Simulation summary

RPBE at r2SCAN's lattice run on α-Al2O3, C_Al-Mg_Al associate, defect charge 0, C1 point symmetry finished: ⟨d(C–O)⟩ over 3 O neighbors of the defect C = 1.303 angstrom
PBEsol at r2SCAN's lattice run on α-quartz SiO2, As_Si-C_Si associate, defect charge +1, C1 point symmetry finished: ⟨d(C–O)⟩ over 3 O neighbors of the defect C = 1.290 angstrom